GGA-PBEsol predicts that Sn-site Pb (Pb_{Sn}) in SnNiLa3 (space group No. 194) (1 in 6) has a substitution energy of 0.35 eV.

MACE-MPA-0+D3(BJ) (machine-learned potential) gives Al-site Ge (Ge_{Al}) in aluminate sodalite Al6Sr4O12S (1 in 12) a substitution energy of 4.20 eV.

PET-MAD-S 1.6 (machine-learned potential) predicts that Hf-site Ti (Ti_{Hf}) in HfBe2 (space group No. 191) (1 in 12) has a substitution energy of 0.21 eV.

PET-OMat-S (machine-learned potential) predicts that Mg-site Bi (Bi_{Mg}) in SnIn2MgAs4 (space group No. 121) (1 in 5) has a substitution energy of 1.87 eV.